DFT results

La2Ir4GaAs3 (lanthanum iridium gallium arsenide) in P-4m2, neutral Ir_La center, 30-atom simulation cell; PBEsol; density of states within about 0.4 eV of the Fermi energy 0.517 states/eV per atom
CaZn2Sb2 (calcium zinc antimonide) in Amm2; HSE06 (remark: doubtful: it includes the strain energy of another functional's geometry); heat of formation -0.47 eV per atom
Ca-Pb compound CaPb3 in Pm-3m; r2SCAN (remark: doubtful); density of states within about 0.4 eV of the Fermi energy 0.478 states/eV per atom
SrPt2In2 in P21/m; r2SCAN+SOC; calculated band gap Eg 0.00 eV